Simulation summary

Formula; Symmetry; Functional; Remark; Result
tetragonal Cs2NpO4; I4/mmm; r²SCAN; -; "elastic constant (C11) 134 GPa; elastic constant (C12) 28.2 GPa; elastic constant (C13) 19.9 GPa; elastic constant (C33) 49.8 GPa; elastic constant (C44) 10.9 GPa; elastic constant (C66) 41.0 GPa"
tetragonal Mg2Pt9Sn; P4/mmm; r²SCAN; metallic, and in good metals electrons carry most of the heat; "bulk over shear modulus 2.66; longitudinal sound speed 4.31 km/s; transverse sound speed 2.15 km/s; mean sound speed 2.42 km/s; Debye temperature 288 K; minimum lattice thermal conductivity 0.77 W/(m K)"
rhombohedral Fe3Sc; R-3m; r²SCAN; -; energy of formation -0.09 eV/atom
Pd8SnTe2; C2/m; r²SCAN; -; "electrons per atom (filled shells, Te 5s) 1.7; band centre from the Fermi level (filled shells, Te 5s) -12.44 eV; electrons per atom (filled shells, Te 5p) 4.0; band centre from the Fermi level (filled shells, Te 5p) -4.79 eV"